{"formula": "4H-silicon carbide", "case": "Pd-for-C substitution (Pd_C), 4H phase, neutral defects on hexagonal C sites, average over crystal directions", "xc": "HSE06 (partly with r2SCAN force constants) + T-matrix and Boltzmann transport", "remark": "the same calculation in r2SCAN missed its lab check; from a small supercell, whose images affect the defect strongly", "defect density threshold for 10% suppression of κph at room temperature [cm⁻³]": 1.1e+18, "defect density threshold for 50% suppression of κph at room temperature [cm⁻³]": 2.7e+19}
{"formula": "diamond cubic silicon", "case": "Se at a substitutional site (Se_Si), charge state q = 0", "xc": "r2SCAN + T-matrix and Boltzmann transport", "remark": "this method missed its lab check; rough, as its electronic state depends on the k-points; sensitive to a small gap between the defect's levels", "defect density threshold for 10% suppression of κph at room temperature [cm⁻³]": 3e+18, "defect density threshold for 50% suppression of κph at room temperature [cm⁻³]": 5.7e+19}
{"formula": "cubic gallium antimonide", "case": "Ta-for-Ga substitution (Ta_Ga), neutral defect with 2 unpaired electrons", "xc": "r2SCAN + T-matrix and Boltzmann transport", "remark": "this method missed its lab check; leaves out scattering by the defect's spin or reorientation", "defect density threshold for 10% suppression of κph at room temperature [cm⁻³]": 6.6e+18, "defect density threshold for 50% suppression of κph at room temperature [cm⁻³]": 1.1e+20}
{"formula": "beta-gallia", "sg": "No. 12", "case": "Cr-for-Ga substitution (Cr_Ga), octahedrally coordinated Ga site, +1 charge state, spin with 2 unpaired electrons, without carrier scattering, averaged over crystal directions", "xc": "PBEsol (partly with r2SCAN force constants) + T-matrix and Boltzmann transport", "remark": "the same calculation in r2SCAN missed its lab check on dopants that give free carriers; the defect's scattering is probably a little low; leaves out scattering by the defect's spin or reorientation; the change in the bonds probably reaches beyond the atoms calculated; sensitive to a small gap between the defect's levels", "defect density threshold for 10% suppression of κph at room temperature [cm⁻³]": 9.8e+19}